Computed values

Within GGA-PBEsol, Ti₇In₄ (space group R3̄m, no. 166) (under uniaxial strain of +1% in the [0001] direction) is found to have an average strain perpendicular to the loading direction of -0.222 %. MnGa₂Al₆ (space group P6̄2m, no. 189) (under uniaxial strain of +2% in the [0001] direction) was studied in r²SCAN, where its average strain perpendicular to the loading direction equals -0.377 %.